DFT results

bismuth ferrite (BiFeO₃) in R3̄c by PBEsol => N(E) within ~0.2 eV of E_F 0.675 states/eV per atom, spin polarisation in the vicinity of the Fermi level -60.54 %, maximum spin magnetic moment on a single atom 2.642 Bohr magnetons; vs expt.: BiFeO3 (R3c): ordered moment = 3.8 μB (for Fe, approximate)
MgY₂ in I4/mmm by LDA => N(E) within ~0.2 eV of E_F 1.393 states/eV per atom, mean Fermi speed 2.081 10⁵ m/s
Nb₅Mn₄Ru in P4/mmm, +3% (001) biaxial strain, out-of-plane dimension fixed by PBEsol (remark: doubtful: the average over energy may be far from the value at the Fermi level itself, and can even change the other way) => N(E) within ~0.2 eV of E_F 0.589 states/eV per atom
WTa₂S₄Se₂ in P6̄m2, -4.5% (0001) biaxial strain, out-of-plane dimension fixed by r2SCAN-L => N(E) within ~0.2 eV of E_F 0.533 states/eV per atom
YCo in P6₃/mmc by HSE06 => N(E) within ~0.2 eV of E_F 0.469 states/eV per atom, spin polarisation in the vicinity of the Fermi level -9.78 %, maximum spin magnetic moment on a single atom 1.669 Bohr magnetons
V₂RhS₄Se₂ in P3m1 by rev-vdW-DF2 => N(E) within ~0.2 eV of E_F 0.632 states/eV per atom, spin polarisation in the vicinity of the Fermi level -31.91 %, maximum spin magnetic moment on a single atom 0.712 Bohr magnetons
dicobalt nitride (Co₂N) in P4₂/mnm by LDA => N(E) within ~0.2 eV of E_F 0.849 states/eV per atom
CuCo₅ in Cmmm by PBEsol => N(E) within ~0.2 eV of E_F 1.032 states/eV per atom, spin polarisation in the vicinity of the Fermi level -68.34 %, maximum spin magnetic moment on a single atom 1.690 Bohr magnetons
L12 NbRu₃ by PBEsol => N(E) within ~0.2 eV of E_F 1.107 states/eV per atom, mean Fermi speed 4.841 10⁵ m/s
Ti6CuTe2 in P-62m by HSE06 => N(E) within ~0.2 eV of E_F 0.365 states/eV per atom
AuTaS₃ in Cmcm by r²SCAN => N(E) within ~0.2 eV of E_F 0.025 states/eV per atom
Cu₂CoAl₃ in P4/mmm by SCAN => N(E) within ~0.2 eV of E_F 0.165 states/eV per atom, spin polarisation in the vicinity of the Fermi level 26.81 %, maximum spin magnetic moment on a single atom 0.879 Bohr magnetons
Sc4SbTe3 in Pmm2 by PBEsol => N(E) within ~0.2 eV of E_F 0.642 states/eV per atom, Hill-averaged shear modulus G_H 39.67 GPa, Hill Young's modulus E_H 100.2 GPa, Poisson's ratio ν_H in the Hill approximation 0.262, longitudinal sound velocity v_l (polycrystalline) 4.634 km s⁻¹, shear sound speed (polycrystalline) 2.631 km s⁻¹
YbPdAs in P-62m, at 4 GPa by LDA (VWN) => N(E) within ~0.2 eV of E_F 2.139 states/eV per atom
Sc₂RuIr in Fm3̄m by r²SCAN => N(E) within ~0.2 eV of E_F 0.424 states/eV per atom, mean Fermi speed 8.000 10⁵ m/s, Hill-averaged shear modulus G_H 79.01 GPa, Hill Young's modulus E_H 204.8 GPa, elastic modulus C11 293.9 GPa, elastic modulus C12 104.3 GPa
iodine (I) in I4/mmm by GW (G0W0@PBEsol) => N(E) within ~0.2 eV of E_F 0.469 states/eV per atom, mean Fermi speed 13.31 10⁵ m/s
NiCu6Ge in P-6m2 by r²SCAN => N(E) within ~0.2 eV of E_F 0.345 states/eV per atom
YCu₃P₂ in P3̄m1 by rev-vdW-DF2 => N(E) within ~0.2 eV of E_F 0.081 states/eV per atom
WPt₆Sn in P4/mmm by rSCAN => N(E) within ~0.2 eV of E_F 0.797 states/eV per atom
HfTiS₃Se in Cm by rev-vdW-DF2 => N(E) within ~0.2 eV of E_F 0.099 states/eV per atom
Re3Si in Fm-3m by AM05+SOC => N(E) within ~0.2 eV of E_F 0.787 states/eV per atom
PrPd2In in Fm-3m, on the lattice of PrAg2In by PBEsol+SOC => N(E) within ~0.2 eV of E_F 2.309 states/eV per atom, maximum spin magnetic moment on a single atom 1.892 Bohr magnetons, largest orbital moment magnitude on any atom 1.827 Bohr magnetons
Sr2FeNbO6 in C2/m by PBEsol+SOC (remark: not the ground state) => N(E) within ~0.2 eV of E_F 0.205 states/eV per atom, maximum spin magnetic moment on a single atom 3.869 Bohr magnetons, largest orbital moment magnitude on any atom 0.026 Bohr magnetons
MgFeIr2 in Fm-3m by HSE06 => N(E) within ~0.2 eV of E_F 0.270 states/eV per atom, spin polarisation in the vicinity of the Fermi level 15.85 %, maximum spin magnetic moment on a single atom 3.575 Bohr magnetons